ZrSnS3Se in Imm2, No. 44, Va(Sn)^× defect, supercell of 24 atoms by r2SCAN0 => calculated width of the largest electronic gap close to EF 1.562 eV, calculated highest occupied to lowest unoccupied eigenvalue gap 1.562 eV
Ta2GaC MAX phase in P63/mmc, No. 194, Co(Ta) defect, site fraction 1/16 by LDA (remark: doubtful: it includes the strain energy of another functional's geometry) => ΔE_sub 1.91 eV
Mn2ZnC in P63/mmc, No. 194 by GGA-PBEsol => mean density of states in a window of roughly ±0.4 eV centred on EF 0.685 states/eV per atom, spin polarisation near the Fermi level 9.05 %, isotropic shear modulus μ (Hill approximation) 92.30 GPa, Young's modulus (Voigt–Reuss–Hill average) 234.6 GPa, second-order elastic constant C11 285.5 GPa, second-order elastic constant C12 106.8 GPa
fluorite CaF2, Mn(Ca) defect, site fraction 1/8 by r²SCAN => net spin magnetisation per cell 5 μ_B, maximum local spin moment 4.584 μ_B
Hf3TaNb2C6 in C2/m, No. 12, (010) facet, 4.8 Å thick film by BEEF-vdW => electron work function 4.00 eV
Mn2Cr3AlS8 in R-3m, No. 166, Va(S)^× defect (next to 1 Al, 2 Cr and 1 Mn), supercell of 28 atoms by r²SCAN => average outward displacement of the defect's nearest neighbors -0.059 Å, largest atomic shift in the host crystal 0.407 Å
TaPt5 in C2/m, No. 12, (010) facet, 7.8 Å thick film by HSE06 => calculated E_gap 0.00 eV
NiZnAs in P4/nmm, No. 129 by LDA (remark: doubtful: it includes the strain energy of another functional's geometry) => formation energy per atom -0.25 eV per atom
RhNiAl2 in Fm-3m, No. 225, (110) facet, 16.6 Å thick film by PET-OMat-S (machine-learned potential) => surface formation energy 1.46 J/m^2
Zr2TiCN2 in P3m1, No. 156, Sn(Zr) defect (next to 3 C and 3 N), site fraction 1/8 by GGA-PBEsol => ΔE_sub 5.89 eV
ZnWO4 in P2/c, No. 13, Sn(Zn) defect, site fraction 1/4 by HSE06 => ΔE_sub 2.02 eV
zircon-type PrCrO4 by SOGGA => mean density of states in a window of roughly ±0.4 eV centred on EF 1.292 states/eV per atom, spin polarisation near the Fermi level 98.30 %, maximum local spin moment 1.765 μ_B